First-principles data

Task: estimate the r2SCAN result for In on Hf's site near the interface of amorphous HfO2 on amorphous In3GaZn2O8 (5.7 Å into the amorphous HfO2 from interface 1, at a site bonded to 6 O) (remark: one site in one model; shallow levels aren't counted).
Answer: charge state stable throughout the band gap of amorphous In$_{3}$GaZn$_{2}$O$_{8}$ -1 e